Calculated properties

amorphous-phase InGaZnO₄, nearest metal to an H on metal at an O vacancy holding one H (charge +1)
functional: HSE06 on r2SCAN geometries
remark: such values missed their lab check; a learned potential made the glass; some sites aren't minima in HSE06; some sites include a lasting rearrangement of the glass
average absolute value of e²qQ/h (C_Q) for ⁶⁷Zn at 17 such sites occupied by zinc: 22.2 MHz
min abs(C_Q) of ⁶⁷Zn over 17 sites where the atom is Zn: 8.4 MHz
⁶⁷Zn C_Q magnitude (max of 17 Zn sites): 54.5 MHz
SD (1σ) of abs(C_Q) for ⁶⁷Zn over 17 Zn sites: 9.9 MHz
size of the quadrupole coupling C_Q of ⁶⁷Zn (mean over the 12 sites where it's bonded to 3 O and 1 H): 21.4 MHz
size of the quadrupole coupling C_Q of ⁶⁷Zn (mean over the 4 sites where it's bonded to 4 O and 1 H): 16.3 MHz